{"compound": "gaseous BMe(PH3)", "system": "name: methyl(phosphine)boron", "method": "ωB97M-V//ωB97X-D3(BJ)", "remark": "not checked against measurements; a ground state's spin is unsure; a structure keeps a stray imaginary mode", "adiabatic ionization energy (AIE) including structural rearrangement of the cation [eV]": 5.65}
{"compound": "gaseous SiHF2Cl", "system": "name: chlorodifluorosilane", "method": "r2SCAN-D4//ωB97X-D3(BJ)", "IP_ad [eV]": 12.12}